First-principles data

zinc-blende GaAs (space group F-43m), B on Ga's site next to O on As's site, charge 0, spin 1/2, about C3v symmetry, nucleus: As with 1 B at 2.06 Å and 3 Ga at 2.47 to 2.49 Å, 2.06 Å from the atom with the most spin, mean of 3 alike | PBEsol on HSE06 geometries (remark: this charge is never the stable one) | CQ(⁷⁵As): 8.24 MHz | N↑ − N↓ in the atom's Voronoi cell: 0.009 electrons